First-principles data

According to hybrid DFT (HSE06), LiYSeTe (P3m1) has a calculated E$_{g}$^dir of 3.386 eV. At the B3PW91 level, LuCuO$_{2}$ (R-3m) shows a calculated E$_{g}$^dir of 4.528 eV. At the hybrid DFT (HSE06) level, Hg3Cd5S8 (R3m) shows a calculated E$_{g}$^dir of 1.268 eV. According to hybrid DFT (HSE06), Mg$_{2}$Cd$_{5}$STe$_{6}$ (R3m) has a calculated E$_{g}$^dir of 1.283 eV. At the HSE06+D3(BJ) level, Sr$_{2}$SnI$_{6}$ (C2/m) ((001) biaxial strain, ε = +1.5%) shows a calculated E$_{g}$^dir of 3.099 eV, a strain energy of 1.631 meV/atom and an average in-plane stress (tensile positive) of 0.400 GPa. According to DFT (PBEsol), Ga$_{4}$NP$_{2}$As (I-42m) (under +1.8% shear between [110] and [001]) has a calculated E$_{g}$^dir of 0.669 eV. At the hybrid DFT (HSE06) level, AcRhH6 (R-3m) (-3% biaxial strain in the (0001) plane, other dimensions held) shows a calculated E$_{g}$^dir of 3.200 eV, a strain energy of 10.32 meV/atom and an average in-plane stress (tensile positive) of -5.887 GPa. According to hybrid DFT (HSE06), NaGaH$_{2}$ (Cmcm) has a calculated E$_{g}$^dir of 1.973 eV. According to TASK, KLa$_{2}$NbO$_{6}$ (C2/m) ((010) biaxial strain, ε$_{∥}$ = +3%, ε$_{⊥}$ = 0) has a calculated E$_{g}$^dir of 5.040 eV. According to GW (G0W0@PBE), TiGeO4 (I-4m2) has a calculated E$_{g}$^dir of 4.485 eV. At the GAM level, RbSnAlF6 (P1) shows a calculated E$_{g}$^dir of 4.953 eV. According to SCAN0, Sc$_{2}$AlN$_{3}$ (Pmmm) has a calculated E$_{g}$^dir of 2.441 eV. According to DFT (r2SCAN), CdHgZn2S4 (R3m) (-4.5% uniaxial strain along [11-20]) has a calculated E$_{g}$^dir of 0.892 eV. As measured, unstrained ZnS (zincblende, F-43m) has a band gap of 3.68 eV (300 K). At the HSEsol level, 15R-zinc(II) sulfide ((0001) biaxial strain, ε = +1.5%) (remark: doubtful: a label or description may not fit the structure that was computed) shows a calculated E$_{g}$^dir of 3.181 eV. According to TASK, dicalcium germanate (Fddd) has a calculated E$_{g}$^dir of 6.010 eV. According to hybrid DFT (HSE06), Tl$_{6}$WO$_{12}$ (R-3) has a calculated E$_{g}$^dir of 1.463 eV. In experiments on ZnSe0.5Te0.5 (alloy, F-43m), the band gap is 2.12 eV. According to hybrid DFT (HSE06), ordered ZnSe$_{0.5}$Te$_{0.5}$ (P3m1) has a calculated E$_{g}$^dir of 1.501 eV. At the HISS level, ordered Mg$_{0.2}$Cd$_{0.4}$Zn$_{0.4}$O (R3m) ((10-10) biaxial strain, ε = -2%) shows a calculated E$_{g}$^dir of 2.609 eV, a strain energy of 6.348 meV/atom and an average in-plane stress (tensile positive) of -3.775 GPa. According to MN12-SX, LaIrSi (P4/nmm) has a calculated E$_{g}$^dir of 0.694 eV. At the hybrid DFT (HSE06) level, CaHgBr2 (R-3m) shows a calculated E$_{g}$^dir of 4.173 eV. At the hybrid DFT (HSE06) level, Rb$_{2}$ThAu$_{2}$S$_{4}$ (C2/m) shows a calculated E$_{g}$^dir of 1.770 eV. At the hybrid DFT (HSE06) level, MgCd$_{2}$O$_{3}$ (P-3m1) ((0001) biaxial strain, ε = +1.5%) shows a calculated E$_{g}$^dir of 2.032 eV. At the HISS level, SrSiF (R-3m) shows a calculated E$_{g}$^dir of 2.030 eV. At the DFT (r2SCAN) level, Pb$_{2}$SrS$_{3}$ (P-3m1) (lattice fixed to that of Ba$_{2}$SrS$_{3}$) shows a calculated E$_{g}$^dir of 1.685 eV.